Simulation summary

the (11-20) PdNi3 surface [R-3m, No. 166] (7.7-Å-thick slab) was studied in DFT (PBEsol), where its net magnetization equals 0.6 μ_B/atom.
Within r2SCAN meta-GGA, the (111) L12 Mn3Sb surface (6.5-Å-thick slab) is found to have a net magnetization of 2.8 μ_B/atom.
Mn3B4 [Immm, No. 71] was studied in HSE03, where its net magnetization equals 1.1 μ_B/atom.
A (110)-oriented film of IrCo2Al (thickness ~7 Å, Ga replacing the outermost Al atoms) was studied in r2SCAN meta-GGA, where its net magnetization equals 1.0 μ_B/atom.
the (101) Ru2CoAl3 surface [P4/mmm, No. 123] (8.4-Å-thick slab) was studied in HSE06 hybrid DFT, where its net magnetization equals 0.3 μ_B/atom.
Fe5Ni6Ge [Immm, No. 71] was studied in r2SCAN meta-GGA, where its net magnetization equals 1.5 μ_B/atom.
the (110) MnCoPtGa surface [F-43m, No. 216] (8.4-Å-thick slab) was studied in DFT-LDA, where its net magnetization equals 1.1 μ_B/atom.
V3Mn2Co [P4/mmm, No. 123] was studied in optPBE-vdW, where its net magnetization equals 0.3 μ_B/atom.
Within DFT (PBEsol), a (110)-oriented film of Pd8Cu (~12 Å thick ({100} of the parent cubic lattice), outermost Pd replaced by Ni) is found to have a net magnetization of 0.4 μ_B/atom.
Within HSE06 hybrid DFT, CaMg6Gd [P-6m2, No. 187] is found to have a net magnetization of 1.0 μ_B/atom.
the (10-10) VMoF6 surface [R-3, No. 148] (4.5-Å-thick slab) was studied in r2SCAN meta-GGA, where its net magnetization equals 0.6 μ_B/atom.
Within PBEsol+SOC, Fe2ZnAl [I-4m2] is found to have a net magnetization of 1.1 μ_B/atom.